First-principles data

DFT (r2SCAN) predicts that ordered Ge0.75Sn0.25S0.5Se0.5 (Cmmm, no. 65) has a V/N of 22.2 A^3/atom.